Relaxed structures from a DFT study of the gas-phase protolysis SiH(N(CH3)2)3 + CH3SH → SiH(N(CH3)2)2(SCH3) + HN(CH3)2

They can include metastable forms and fragments. Learned potentials proposed many of the starting structures.

A free molecule (5 C, 16 H, 2 N, 1 S and 1 Si atoms, singlet), relaxed in ωB97X-D3(BJ):
25
pbc="F F F"
C -1.866 0.438 -2.57
H -1.663 -0.633 -2.703
H -1.078 1.021 -3.067
H -2.831 0.681 -3.034
S -1.972 0.866 -0.811
Si 0.074 0.596 -0.286
H 0.915 1.505 -1.107
N 0.523 -1.019 -0.626
C -0.353 -2.169 -0.543
H -0.239 -2.816 -1.433
H -1.402 -1.844 -0.482
H -0.136 -2.792 0.347
C 1.933 -1.354 -0.69
H 2.145 -2.006 -1.558
H 2.541 -0.442 -0.799
H 2.277 -1.882 0.221
N 0.307 1.047 1.35
C -0.069 0.151 2.427
H 0.638 0.239 3.272
H -1.086 0.359 2.815
H -0.046 -0.892 2.077
C 0.336 2.448 1.725
H -0.653 2.815 2.062
H 1.057 2.618 2.545
H 0.649 3.064 0.868
